Computed values

BaLaTi₂O₅ (P4/mmm, No. 123), neutral Ti-on-La antisite defect, 36-atom simulation cell, with respect to the elemental phases / HSE (remark: doubtful: it includes the strain energy of another functional's geometry) / E_f: 3.05 eV
Al₄As₃Sb (Amm2, No. 38), neutral vacancy on the Sb sublattice, 48-atom simulation cell / r²SCAN / average outward displacement of the defect's nearest neighbors: -0.396 Å / maximum displacement of a host atom from its unrelaxed position: 0.526 Å
K3FeO2 (P41212) / HSE12s / calculated maximum bandgap in the neighbourhood of the Fermi energy: 2.225 eV / calculated E_LUMO − E_HOMO: 2.225 eV / highest spin magnetic moment among all atomic sites: 2.829 μB
KCaBiI₆ (P312, No. 149) / GGA-PBEsol / Hill shear modulus: 3.59 GPa / E_VRH: 9.63 GPa / c11: 20.05 GPa / c12: 11.46 GPa / c13: 6.97 GPa
Zn4S3Se (Cm), neutral Se vacancy (site 1 of 2), 32-atom cell, from the pure elements / GGA-PBEsol / E_f: 3.26 eV
Ba2TaS2Se2 (I4/mmm), (001) surface, 16.1 Å film / GGA-PBEsol / surface energy: 0.28 J/m^2
SrPd₂In (R3̄m, No. 166), (112̄0)-oriented surface, 11.5 Å slab / mBEEF / calculated energy band gap: 0.00 eV
NbCoB₂ (Pnma, No. 62), Rh substituting for Co, 1/8 substitution / r²SCAN / a: 5.967 Å / lattice constant b: 3.157 Å / cell length c: 8.191 Å / doped-site bond distance d_avg, averaged over the 5 nearest neighbours: 2.132 Å / volumetric strain based on volume per atom: 1.725 %
Hf2Ti2VSe10 (C2/m), sheet, 2 layers / HSEsol / calculated energy band gap: 0.00 eV
ZnSnSbBi, (11-20) film, about 9 Å thick (on the ordered crystal's own axes), with P for the outermost Bi / r²SCAN / ionization potential (IP): 4.75 eV
GaAl3P4 (Pmm2), Sn substituting for Al (site 1 of 2), 1 in 12 / vdW-DF-C09 (remark: doubtful: it includes the strain energy of another functional's geometry) / substitution energy E_sub: 2.11 eV
Cu4CoSn2S7 (C2) / r2SCANh (remark: not the ground state) / magnetization M: 0.21 μB per atom
TaNbB2 (P4/mmm) / r²SCAN / volumetric mass density: 10.11 g/cc / mean NN distance: 2.298 Å / mean Ta–neighbor distance (6 nearest neighbors): 2.298 Å / mean Nb–neighbor distance (6 nearest neighbors): 2.298 Å
Ti₄C₂AsP (P6̄m2, No. 187), (112̄0)-oriented surface, 7.8 Å slab / DFT-LDA / work function φ: 4.47 eV
HfSnS₄ (C2/c, No. 15), 2D form, layer count 1 / r2SCAN+D3(BJ) / electron affinity: 5.63 eV
PdSnS (Pca2₁, No. 29) / r²SCAN / Hill shear modulus: 50.65 GPa / E_VRH: 130.8 GPa / ν (Hill average): 0.291 / isotropic aggregate VP: 4.866 km s⁻¹ / speed of sound (shear waves, polycrystal): 2.642 km s⁻¹
Ti5NbCN5 (P3m1), neutral C-on-N antisite (site 5 of 5), 48-atom cell, from the pure elements / HSE (remark: doubtful: it includes the strain energy of another functional's geometry) / E_f: 1.16 eV
Ag₂Te₂Se (C2/m, No. 12), (100)-oriented surface, 6.9 Å slab / HSE (remark: doubtful: it includes the strain energy of another functional's geometry) / surface energy: 0.37 J/m^2
Mn4FeAl5 (P4/mmm) / GGA-PBEsol / c13: 126.6 GPa / c33: 120.1 GPa / c44: 138.1 GPa / highest spin magnetic moment among all atomic sites: 2.208 μB / ν (Hill average): 0.275 / isotropic aggregate VP: 6.450 km s⁻¹
LaAgMo2O8 (I-4), Cu substituting for Ag, 1 in 4 / DFT-LDA (remark: doubtful: it includes the strain energy of another functional's geometry) / substitution energy E_sub: 0.31 eV
Mg₂Rh₅GaB₂ (P4/mbm, No. 127), Pb substituting for Ga, 1/4 substitution / MS0 (remark: doubtful: it includes the strain energy of another functional's geometry) / substitution energy E_sub: 2.31 eV
Hf₂Ta₅C₇ (R3̄m, No. 166) / r2SCAN+rVV10 / electronic density of states near the Fermi level (within about 0.4 eV): 0.268 states/eV per atom
Ga₄AlAs₅ (Imm2, No. 44), (100)-oriented surface, 4.0 Å slab / r²SCAN / ionization potential (IP): 5.56 eV
FeCo5Zn2 (I4/mmm), (100) surface, 9.8 Å film / r²SCAN / electronic density of states near the Fermi level (within about 0.2 eV): 0.698 states/eV per atom / near-EF spin polarization: -51.91 % / highest spin magnetic moment among all atomic sites: 3.023 μB